ωB97M-V/SMD//B3LYP-D4 predicts that the transition state in the aqueous cleavage of the Al-O bond of [C2H8AlO8]⁺ (SMILES O=C1[O][Al+:1](<-[OH2])(<-[OH2])(<-[OH2])(<-[OH2:2])[O]C1=O, between its mapped atoms) by water (3 further explicit waters, in pure water, water exchange; at this point: Al-O breaks) has a WBI of the Al–O bond to the leaving group of 0.07, an IAO partial charge of the central Al of 1.55 e and an IAO charge on the leaving O of -0.74 e.